Simulation summary

Fm-3m Ir(111) on P63mc CdSe(10-10) by r2SCAN+rVV10 -> shortest distance across 2.49 Å, interface dipole 0.794 eV
hexagonal Co(0001) grown on cubic C(111) by r2SCAN+rVV10 -> shortest distance across 1.98 Å
fcc Cu(111) grown on rhombohedral UO2F2(0001) by r2SCAN+rVV10 -> shortest distance across 2.18 Å, interface dipole -1.42 eV
face-centered cubic Al(111) grown on orthorhombic Ca2Ge(001) by r2SCAN+rVV10 -> shortest distance across 2.55 Å, interface dipole 1.40 eV
Fm-3m HfN(100) on P212121 BaSiO3(001) by r2SCAN+rVV10 -> shortest distance across 2.21 Å, interface dipole 1.87 eV
hexagonal Mg(0001) grown on cubic ZnS(110) by r2SCAN+rVV10 -> shortest distance across 2.48 Å, interface dipole -0.749 eV
Fm-3m Pb(100) on C2/c CaGa4O7(110) by r2SCAN+rVV10 -> shortest distance across 2.27 Å, interface dipole -0.480 eV
cubic TmMg(100) grown on orthorhombic BaCu2S2(100) by r2SCAN+rVV10 -> shortest distance across 2.56 Å, interface dipole -1.10 eV